First-principles data

[DFT-HSE06] polar orthorhombic ZrO₂ (space group Pca2_1) with 6.25% of the cations replaced by Y and 6.25% by Ta, fully relaxed, single Zr₂₈Y₂Ta₂O₆₄ SQS (remark: not checked against measurements): B_VRH = 203 GPa, arithmetic mean of the Voigt and Reuss shear moduli = 106 GPa